DFT results

DFT (r2SCAN) run on NiMn2Se4 (Fd-3m) finished: ε2^inter(3 eV) = 8.9, ε2^inter(5 eV) = 3.9
DFT (r2SCAN) run on ZrPd4Zn3 (R-3m) finished: ε2^inter(3 eV) = 14, ε2^inter(5 eV) = 6.7
DFT (r2SCAN) run on W3Rh5 (Cmmm) finished: ε2^inter(0.5 eV) = 93, ε2^inter(0.75 eV) = 70, ε2^inter(1 eV) = 71, ε2^inter(1.25 eV) = 64, ε2^inter(1.5 eV) = 56, ε2^inter(2 eV) = 41
DFT (r2SCAN) run on ScMgRh4 (F-43m) finished: ε2^inter(3 eV) = 13, ε2^inter(5 eV) = 6.8
DFT (r2SCAN) run on YRhP (P-6m2) finished: ε2^inter(3 eV) = 4.3, ε2^inter(5 eV) = 9.2
DFT (r2SCAN) run on IrAlSi (Pmn21) finished: ε2^inter(0.5 eV) = 26, ε2^inter(0.75 eV) = 11, ε2^inter(1 eV) = 9.8, ε2^inter(1.25 eV) = 14, ε2^inter(1.5 eV) = 8.3, ε2^inter(2 eV) = 9.1
DFT (r2SCAN) run on In3SeS3 (I-43m) finished: ε2^inter(3 eV) = 5.1, ε2^inter(5 eV) = 11
DFT (r2SCAN) run on Pt2CuGe4 (R-3m) finished: ε2^inter(0.5 eV) = 76, ε2^inter(0.75 eV) = 52, ε2^inter(1 eV) = 44, ε2^inter(1.25 eV) = 42, ε2^inter(1.5 eV) = 28, ε2^inter(2 eV) = 16
DFT (r2SCAN) run on Zr3Al4C6 (R-3m) finished: ε2^inter(3 eV) = 6.9, ε2^inter(5 eV) = 7.0
DFT (r2SCAN) run on Ti4MoSe4 (I4/m) finished: ε2^inter(3 eV) = 11, ε2^inter(5 eV) = 6.9
DFT (r2SCAN) run on BaAg8Zn4 (I4/mmm) finished: ε2^inter(0.5 eV) = 102, ε2^inter(0.75 eV) = 51, ε2^inter(1 eV) = 35, ε2^inter(1.25 eV) = 33, ε2^inter(1.5 eV) = 21, ε2^inter(2 eV) = 11
DFT (r2SCAN) run on Sr2IrO4 (I4/mmm) finished: ε2^inter(3 eV) = 1.2, ε2^inter(5 eV) = 2.0
DFT (r2SCAN) run on PdPtCuZn (F-43m) finished: ε2^inter(0.5 eV) = 24, ε2^inter(0.75 eV) = 26, ε2^inter(1 eV) = 30, ε2^inter(1.25 eV) = 27, ε2^inter(1.5 eV) = 25, ε2^inter(2 eV) = 18
DFT (r2SCAN) run on Y3Ga8Al3 (Immm) finished: ε2^inter(3 eV) = 19, ε2^inter(5 eV) = 6.9
DFT (r2SCAN) run on Y2AgAu (P4/mmm) finished: ε2^inter(0.5 eV) = 61, ε2^inter(0.75 eV) = 51, ε2^inter(1 eV) = 24, ε2^inter(1.25 eV) = 10, ε2^inter(1.5 eV) = 6.3, ε2^inter(2 eV) = 5.4
DFT (r2SCAN) run on Ca2Rh2Zn15 (R-3m) finished: ε2^inter(0.5 eV) = 127, ε2^inter(0.75 eV) = 93, ε2^inter(1 eV) = 61, ε2^inter(1.25 eV) = 42, ε2^inter(1.5 eV) = 29, ε2^inter(2 eV) = 19